According to r2SCAN meta-GGA, Ta on Ti's site in TiSi2 (space group Fddd) (with a the shortest axis and c the longest) (remark: not checked against measurements) has a defect formation energy relative to the lowest-energy Ta site at the Ti-rich limit where a native defect becomes spontaneous of 0.00 eV, a defect formation energy relative to the lowest-energy Ta site at the Si-rich limit where a native defect becomes spontaneous of 0.00 eV and a relative formation energy of Ta (most stable site = 0) at chemical potentials midway between the two limits of 0.00 eV.
According to RPBE, the tantalum interstitial in CoSi2 (space group Fm-3m) (remark: not checked against measurements) has a defect formation energy relative to the lowest-energy Ta site at the Co-rich limit where a native defect becomes spontaneous of 0.06 eV, a defect formation energy relative to the lowest-energy Ta site at the Si-rich limit where a native defect becomes spontaneous of 0.00 eV and a relative formation energy of Ta (most stable site = 0) at chemical potentials midway between the two limits of 0.00 eV.
According to r2SCAN meta-GGA, Ta on Al's site in RuAl (space group Pm-3m) (remark: not checked against measurements) has a defect formation energy relative to the lowest-energy Ta site at the Ru-rich limit where a native defect becomes spontaneous of 0.00 eV, a defect formation energy relative to the lowest-energy Ta site at the Al-rich limit where a native defect becomes spontaneous of 0.00 eV and a relative formation energy of Ta (most stable site = 0) at chemical potentials midway between the two limits of 0.00 eV.